freestanding ZrO2 membrane with (001) faces and 6 cation layers, derived from the polar oIII polymorph (Pca2_1), polar axis c, with 1 × (O added as a peroxide) on each face per 27 Å² cell, faces named by its polarization as cut by LDA on r2SCAN+rVV10 geometries (remark: not checked against measurements; the film left that phase as it relaxed, and what it became depends on the search) -> excess energy per surface area (mean of both faces, relative to the crystal and free O2 at 0 K) 1.553 J/m², energy relative to the bulk monoclinic (P21/c) phase and free O2 at 0 K 471.3 meV per cation, vacuum level at the polarization's positive face minus that at its negative face -0.11 eV
free-standing (110) slab of tetragonal (P42/nmc) Hf0.5Zr0.5O2 with 6 cation layers, indexing cell 3.6 × 3.6 × 5.2 Å, alternate-plane Hf/Zr order, substitution per face: 1 × (2 Cl for one O) per 26 Å² by HSE06 on r2SCAN+rVV10 geometries (remark: not checked against measurements; the film left that phase as it relaxed, and what it became depends on the search) -> excess energy per surface area (mean of both faces, relative to the crystal and free HCl and H2O at 0 K) 0.859 J/m², energy relative to the bulk monoclinic (P21/c) phase and free HCl and H2O at 0 K 359.1 meV per cation, energy change from the bare film (per O replaced by 2 Cl, taking up HCl and giving off H2O, negative if favorable) -1.559 eV, magnitude of the difference between its faces' vacuum levels 0.00 eV
a free-standing (110) film of 2 cation layers cut from tetragonal (P42/nmc) HfO2, indexed on a 3.6 × 3.6 × 5.2 Å cell, in-plane lattice relaxed, with areas as cut, bare, held to its symmetry by PBEsol in Quantum ESPRESSO on r2SCAN+rVV10 geometries (remark: not checked against measurements; the film left that phase as it relaxed, and what it became depends on the search) -> excess energy per surface area (mean of both faces, relative to the crystal) 2.246 J/m²